First-principles data

Sn$_{3}$AlIn$_{2}$Ni$_{6}$ in Pmm2 was studied in r2SCAN meta-GGA, where its absorptive part of the interband relative permittivity at 3 eV equals 9.5 and its absorptive part of the interband relative permittivity at 5 eV equals 8.3.

AuPd$_{2}$ in I4/mmm was studied in r2SCAN meta-GGA, where its absorptive part of the interband relative permittivity at 0.5 eV equals 77, its absorptive part of the interband relative permittivity at 0.75 eV equals 53, its absorptive part of the interband relative permittivity at 1 eV equals 40, its absorptive part of the interband relative permittivity at 1.25 eV equals 31, its absorptive part of the interband relative permittivity at 1.5 eV equals 24 and its absorptive part of the interband relative permittivity at 2 eV equals 17.